Computed values

Ho2MgTiO6 (P21/c)
functional: HSE06
300 K lattice thermal conductivity (LTC) along a from the Peierls–Boltzmann equation using HSE06: 4.59 W/m-K
bb component of the lattice thermal conductivity tensor at room temperature (BTE with HSE06 force constants): 4.61 W/m-K
HSE06 lattice thermal conductivity κ_lat in the c direction at room temperature from the phonon Boltzmann equation: 4.25 W/m-K
κ-weighted median phonon MFP (HSE06, BTE, 300 K): 54.6 nm
HSE06-BTE average κ_lat at room temperature with no isotope scattering: 4.49 W/m-K
HSE06-BTE ratio of four-phonon to total scattering for heat-conducting modes at room temperature: 12.1 %

Li2GeO3 (lithium metagermanate) (Cmc2_1, orthorhombic)
functional: HSE06
300 K lattice thermal conductivity (LTC) along a from the Peierls–Boltzmann equation using HSE06: 7.86 W/m-K
bb component of the lattice thermal conductivity tensor at room temperature (BTE with HSE06 force constants): 9.91 W/m-K
HSE06 lattice thermal conductivity κ_lat in the c direction at room temperature from the phonon Boltzmann equation: 14.12 W/m-K
κ-weighted median phonon MFP (HSE06, BTE, 300 K): 47.5 nm
HSE06-BTE average κ_lat at room temperature with no isotope scattering: 10.85 W/m-K
HSE06-BTE ratio of four-phonon to total scattering for heat-conducting modes at room temperature: 7.4 %

Ca2LaSnN (P4/mmm)
functional: HSE06
remark: without scattering by electrons; metallic, and in good metals electrons carry most of the heat; the lattice part leaves out scattering by electrons, so may be too high
300 K lattice thermal conductivity (LTC) along a from the Peierls–Boltzmann equation using HSE06: 2.74 W/m-K
bb component of the lattice thermal conductivity tensor at room temperature (BTE with HSE06 force constants): 2.74 W/m-K
HSE06 lattice thermal conductivity κ_lat in the c direction at room temperature from the phonon Boltzmann equation: 2.90 W/m-K
HSE06-BTE average κ_lat at room temperature with no isotope scattering: 2.83 W/m-K
lattice thermal conductivity (LTC) along the highest-LTC direction, HSE06-BTE, 300 K: 2.90 W/m-K

CdSe (cadmium selenide) (P6_3mc, hexagonal)
functional: HSE06
300 K lattice thermal conductivity (LTC) along a from the Peierls–Boltzmann equation using HSE06: 7.56 W/m-K
bb component of the lattice thermal conductivity tensor at room temperature (BTE with HSE06 force constants): 7.56 W/m-K
HSE06 lattice thermal conductivity κ_lat in the c direction at room temperature from the phonon Boltzmann equation: 6.63 W/m-K
κ-weighted median phonon MFP (HSE06, BTE, 300 K): 219.9 nm
HSE06-BTE average κ_lat at room temperature with no isotope scattering: 7.38 W/m-K
HSE06-BTE ratio of four-phonon to total scattering for heat-conducting modes at room temperature: 30.5 %
observed: CdSe (hexagonal, point group 6mm, P63mc): thermal conductivity 6.2 W/(m K) (single crystal, in the basal plane, 293 K), thermal conductivity 6.9 W/(m K) (single crystal, along c, 293 K)